DFT results

In experiments on undoped In2Ge2O7 (C2/m), the band gap is 4.43 eV. Calculations on Ni substituting for In in In2Ge2O7 in Fd-3m (1 in 8) with hybrid DFT (HSE06) yield a theoretical widest gap near the Fermi level of 1.222 eV, a theoretical gap between filled and empty levels of 1.076 eV, a net spin moment of the cell of 3 μB and a largest spin moment on one atom of 2.067 μB.

Calculations on the (100) surface of BaLaNO in Pca21 (11.1 Å film) with HISS yield an electron affinity of 0.97 eV.

Calculations on the (11-20) surface of Ga2PSb in P3m1 (4.1 Å film) with DFT (r2SCAN) yield an electron affinity of 3.75 eV.

With EV93, we obtain for a substitutional iridium impurity at the iron site (8-fold site) in eta-Fe5Si3 (sublattice concentration 1/20) a density of states within about 0.4 eV of the Fermi level of 0.797 states/eV per atom, a spin polarisation near the Fermi level of -52.29 %, a net spin moment of the cell of 32.39 μB and a largest spin moment on one atom of 2.069 μB.